DFT results

1. SiCl3F on the Si/Ti-terminated (0001) surface of Ti5Si3: r²SCAN+rVV10//rev-vdW-DF2 (remark: the same calculation in rev-vdW-DF2 missed its lab check on binding energies; run without spin, with rev-vdW-DF2's change with spin added; the program warned about an electronic state) harmonic Gibbs free energy of adsorption at 10 Pa and 200 °C -1.13 eV, harmonic Gibbs free energy of adsorption at 10 Pa and 300 °C -0.88 eV, harmonic Gibbs free energy of adsorption at 10 Pa and 400 °C -0.63 eV